DFT results

TaNiP2 (Pnma) was studied in r2SCAN, where its real part of the dielectric function at 633 nm equals 3.5 and its Im(ε) at 633 nm equals 19.
Au1 Ir1 Sb4 (P21/c, no. 14) was studied in r2SCAN, where its real part of the dielectric function at 633 nm equals 8.1 and its Im(ε) at 633 nm equals 35.
Au1 Ca2 Cu4 Ge3 (P-4m2, no. 115) was studied in r2SCAN, where its real part of the dielectric function at 633 nm equals -11 and its Im(ε) at 633 nm equals 12.
Within r2SCAN, Sc3IrGa5 (Amm2) is found to have a real part of the dielectric function at 633 nm of 5.8 and an Im(ε) at 633 nm of 22.
Ca2Mg3Rh (R-3m) was studied in r2SCAN, where its real part of the dielectric function at 633 nm equals -5.4 and its Im(ε) at 633 nm equals 15.
Within r2SCAN, Sc5CoPd4 (P4/mmm) is found to have a real part of the dielectric function at 633 nm of -3.2 and an Im(ε) at 633 nm of 7.8.
Ca2 Ni3 Pd1 Sn4 (P-4m2, no. 115) was studied in r2SCAN, where its real part of the dielectric function at 633 nm equals -7.3 and its Im(ε) at 633 nm equals 10.
Within r2SCAN, Ag2 S6 Sc1 Zr2 (P-31m, no. 162) is found to have a real part of the dielectric function at 633 nm of 11 and an Im(ε) at 633 nm of 2.5.
Mg4Rh5In (P4/mmm) was studied in r2SCAN, where its real part of the dielectric function at 633 nm equals -5.5 and its Im(ε) at 633 nm equals 14.
Au5 Ge2 Sr4 (P2/m, no. 10) was studied in r2SCAN, where its real part of the dielectric function at 633 nm equals -8.1 and its Im(ε) at 633 nm equals 10.
Ni1 Sb5 Ti10 (I422, no. 97) was studied in r2SCAN, where its real part of the dielectric function at 633 nm equals 0.97 and its Im(ε) at 633 nm equals 14.
Cu5 Pd1 (C2/m, no. 12) was studied in r2SCAN, where its real part of the dielectric function at 633 nm equals -11 and its Im(ε) at 633 nm equals 14.
Ca7In3N2 (Cmmm) was studied in r2SCAN, where its real part of the dielectric function at 633 nm equals 5.8 and its Im(ε) at 633 nm equals 9.8.
S4 Y3 (C2/m, no. 12) was studied in r2SCAN, where its real part of the dielectric function at 633 nm equals 2.3 and its Im(ε) at 633 nm equals 0.91.
Mn3 Ni2 (P4/mmm, no. 123) was studied in r2SCAN, where its real part of the dielectric function at 633 nm equals -2.2 and its Im(ε) at 633 nm equals 14.
Hf3 N1 Zr1 (Immm, no. 71) was studied in r2SCAN, where its real part of the dielectric function at 633 nm equals -2.9 and its Im(ε) at 633 nm equals 19.
Ho2 Zn17 (R-3m, no. 166) was studied in r2SCAN, where its real part of the dielectric function at 633 nm equals -0.58 and its Im(ε) at 633 nm equals 28.
Pt2 Sc1 Si2 (P4/nmm, no. 129) was studied in r2SCAN, where its real part of the dielectric function at 633 nm equals 4.1 and its Im(ε) at 633 nm equals 17.
Ca1 In5 Mn1 (P4/mmm, no. 123) was studied in r2SCAN, where its real part of the dielectric function at 633 nm equals -13 and its Im(ε) at 633 nm equals 26.
Within r2SCAN, Ti5 Zn1 (P-62m, no. 189) is found to have a real part of the dielectric function at 633 nm of -3.1 and an Im(ε) at 633 nm of 24.
Within r²SCAN+rVV10, Bi2 Mg6 Sn1 (Immm, no. 71) is found to have a real part of the dielectric function at 633 nm of 8.4 and an Im(ε) at 633 nm of 12.
Au2 Cu5 Pd1 (I4/mmm, no. 139) was studied in r2SCAN, where its real part of the dielectric function at 633 nm equals -12 and its Im(ε) at 633 nm equals 14.
Within r2SCAN, Au9 Bi2 La1 (R-3m, no. 166) is found to have a real part of the dielectric function at 633 nm of 0.82 and an Im(ε) at 633 nm of 21.
Within r2SCAN, Ga9 Ir2 (Pc, no. 7) is found to have a real part of the dielectric function at 633 nm of 10 and an Im(ε) at 633 nm of 29.